a Ge DB backed by three Ge atoms near the Ge(111)/GeO₂ interface (0.9 Å into the Ge from interface 2, total charge 0, reaction: Ge• + H2 → Ge-H + H) was studied in LC-ωPBE (remark: one path at one site in one model; the released atom ends up bonded, not free; not checked against measurements), where its energy of the initial state with respect to the neutral dangling bond plus free H₂ equals 0.14 eV, its ΔE_TS vs. DB⁰ + H₂(g) equals 1.41 eV and its E_FS − E(DB⁰) − E(H₂, gas) equals 0.61 eV.